First-principles data

Q: What does RPBE give for the Li-rich antiphase boundary on (1 0 0) with displacement vector 1/2[1 -1 0] in L12 Al3Li (remark: not checked against measurements)?
A: The antiphase boundary energy (at the chemical potential of elemental Al) is 0.153 J/m².

Q: What does RPBE give for the a fault with a vector of about [0.32 -0.5 0.18], which began as the Al-rich antiphase boundary on (1 0 1) with displacement vector 1/2[1 -1 0] in L12 Al3Sc (remark: not checked against measurements; it slid to another displacement vector as it relaxed)?
A: The antiphase boundary energy (at the chemical potential of elemental Al) is 0.365 J/m².

Q: What does r2SCAN meta-GGA give for the Al-rich antiphase boundary on (1 1 1) with displacement vector 1/2[1 -1 1] in CsCl-type ScAl (remark: not checked against measurements)?
A: The antiphase boundary energy (at the chemical potential of elemental Al) is 0.473 J/m².

Task: estimate the DFT (PBEsol) result for the a fault with a vector of about [0.34 -0.32 0.29], which began as the antiphase boundary on (1 2 1) with displacement vector 1/2[1 -1 1] in CsCl-type IrAl (remark: not checked against measurements; it slid to another displacement vector as it relaxed).
Answer: antiphase boundary energy 1.045 J/m²

Task: estimate the r2SCAN meta-GGA result for the a fault with a vector of about [0.56 -0.63 0.5], which began as the Al-rich antiphase boundary on (2 1 0) with displacement vector 1/2[1 -1 1] in CsCl-type NiAl (remark: not checked against measurements; it slid to another displacement vector as it relaxed).
Answer: antiphase boundary energy (at the chemical potential of elemental Al) 0.430 J/m²

Q: What does RPBE give for the antiphase boundary on (0 1 1) with displacement vector 1/2[1 0 0] in fluorite NiSi2 (remark: not checked against measurements)?
A: The antiphase boundary energy is 0.867 J/m².

Task: estimate the RPBE result for the a fault with a vector of about [0.45 -0.41 0.5], which began as the Al-rich antiphase boundary on (2 1 0) with displacement vector 1/2[1 -1 1] in CsCl-type RuAl (remark: not checked against measurements; it slid to another displacement vector as it relaxed).
Answer: antiphase boundary energy (at the chemical potential of elemental Al) -0.196 J/m²